Computed values

Crystal  Space group  Method  Remark  Highest zone-center phonon frequency [cm⁻¹]
WMoS6  #123  PET-OMAD-S (machine-learned potential)  without LO-TO splitting  437
RuNiAg2  #123  PET-OMat-S (machine-learned potential)  without LO-TO splitting  213